Computed values

| Compound | Space group | Case | Theory | r²SCAN+U bandgap before the G₀W₀ correction [eV] |
|---|---|---|---|---|
| Ti2VO5 | C2/c | start: r²SCAN+U | DFT (r2SCAN+U) | 0.52 |
| calcite-type VBO3 | R-3c | start: r²SCAN+U | DFT (r2SCAN+U) | 1.04 |
| spinel MnFe2O4 | Fd-3m | start: r²SCAN+U | DFT (r2SCAN+U) | 0.93 |